Calculated properties

According to MACE-MPA-0 (machine-learned potential), gallium aluminum arsenide (GaAl2As3) (space group P3m1, trigonal) (lattice parameters set to GaAl2P3 values) has a lowest optical-branch frequency at the BZ center (negative for an imaginary mode) of 51.12 cm-1. At the SCAN level, AgPd2Sn intermetallic (space group F-43m, cubic) shows a cell volume per atom of 16.6 Å³/atom. According to PET-MAD-S 1.6 (machine-learned potential), platinum germanide (PtGe4) (space group Ccce, orthorhombic) has a cell volume per atom of 17.8 Å³/atom. According to DFT (PBEsol), a 2D sheet of Bi3SbTe6 (+2% uniaxial strain along the shortest lattice vector, other dimensions fixed) has an elastic strain energy of 2.098 meV/atom and a σ_2D (uniaxial, tensile positive) of 1.107 N/m. According to DFT (PBE), LiCuIBr (space group R3m) (remark: without LO-TO splitting) has a top zone-centre optical mode of 332 cm-1. At the GW (G0W0@PBEsol) level, SiPBr (space group Ima2) shows a calculated electronic band gap of 1.94 eV. According to PET-OMat-S (machine-learned potential), SrSnPCl (space group R3m, rhombohedral) (remark: doubtful: it relaxed to a cell whose proportions differ from the given one's by over 8%) has a cell volume per atom of 33.1 Å³/atom. According to DFT (PBE), Cd2TiO4 (space group Pbam) (on the lattice of Cd2SnO4) (remark: without LO-TO splitting) has a top zone-centre optical mode of 599 cm-1.